DFT results

Formula & Symmetry & System & Method & Remark & (110) out-of-plane strain [%] \\
\hline
L10 FeNi & - & biaxially strained by +2% in the (110) plane & PBEsol & - & -2.671 \\
tetragonal TlAlF4 (thallium tetrafluoroaluminate) & I4/mcm & biaxially strained by +0.75% in the (110) plane & PBEsol & - & -0.174 \\
tetragonal Sn2LaKO6 & P4/mmm & biaxially strained by +0.5% in the (110) plane & LDA & - & -0.383 \\
tetragonal Hg2CdMg2Te5 & I-4m2 & biaxially strained by +3% in the (110) plane & LDA & - & -4.248 \\
CdZnS2 & P-4m2 & -1% biaxial strain in the (110) plane & PBE & - & 1.292 \\
WMoRuO9 & P4mm & +1% biaxial strain in the (110) plane & PBEsol & - & -0.842 \\
tetragonal ordered RuGe0.5Si0.5 & P4/mmm & biaxially strained by -2% in the (110) plane & r²SCAN & - & 2.042 \\
Pb2HfZrO6 & I4mm & +2% biaxial strain in the (110) plane & r²SCAN & - & -1.293 \\
alpha-Ta5Si3 & I4/mcm & -1% biaxial strain in the (110) plane & r²SCAN & - & 0.704 \\
tetragonal Bi2O2Se (bismuth oxyselenide) & I4/mmm & biaxially strained by +2.4% in the (110) plane & PBEsol & - & -1.329 \\
tetragonal PtRuMn6N2 & P4/mmm & biaxially strained by +1% in the (110) plane & PBE & doubtful & -0.872 \\
tetragonal PdCoRuSi6 & I4mm & biaxially strained by +3.6% in the (110) plane & PBE & - & -4.262 \\
tetragonal Hg4S2TeSe & P-4m2 & biaxially strained by +2.4% in the (110) plane & PBEsol & - & -3.641 \\
tetragonal VTiO4 & I-4m2 & biaxially strained by +2.4% in the (110) plane & PBEsol & - & -2.522 \\
tetragonal LuNi2B2C (lutetium nickel borocarbide) & I4/mmm & biaxially strained by +1% in the (110) plane & PBE & - & -0.564 \\
layered perovskite rubidium lanthanum tantalate & - & biaxially strained by +3% in the (110) plane & r²SCAN & - & -1.638 \\
tetragonal RuTiSrBaO6 & P4mm & biaxially strained by -2.25% in the (110) plane & PBE & - & 1.587 \\
tetragonal Co7Mn & P4/mmm & biaxially strained by +1% in the (110) plane & PBE & - & -0.707 \\
B11 CuTi & - & biaxially strained by +0.75% in the (110) plane & PBEsol & - & -0.566 \\
tetragonal Au5Ag3 & I4/mmm & biaxially strained by +1% in the (110) plane & PBEsol & - & -1.609 \\
In2GaAl3P6 & P-4m2 & -2% biaxial strain in the (110) plane & PBEsol & - & 2.036 \\
tetragonal B2NAs & P-4m2 & biaxially strained by +0.5% in the (110) plane & r²SCAN & - & -0.231 \\
SrVSb2 & I4/mmm & +1% biaxial strain in the (110) plane & PBEsol & - & -0.687 \\
tetragonal Ba2InTaO6 (barium indium tantalate) & P4/mmm & biaxially strained by -1.5% in the (110) plane & PBEsol & - & 1.047 \\
tetragonal Cu2Ir & I4/mmm & biaxially strained by -1% in the (110) plane & PBEsol & doubtful & 1.144 \\
rutile vanadium dioxide & P42/mnm & biaxially strained by -1.2% in the (110) plane & PBEsol & - & 0.449 \\
tetragonal SnHfSi2O8 & I-4m2 & biaxially strained by -1% in the (110) plane & PBEsol & - & 1.208 \\
tetragonal YBaAs & I4/mmm & biaxially strained by -2% in the (110) plane & PBE & - & 1.015 \\
tetragonal Ni2B (dinickel boride) & I4/mcm & biaxially strained by -1% in the (110) plane & PBE & - & 0.802 \\
rutile titanium dioxide & - & biaxially strained by +3% in the (110) plane & LDA & - & -1.094 \\
MnFeCo6 & P4/mmm & +1.6% biaxial strain in the (110) plane & PBEsol & doubtful & -0.798 \\
tetragonal TiHf3CN3 & P4mm & biaxially strained by +2% in the (110) plane & r²SCAN & - & -0.853 \\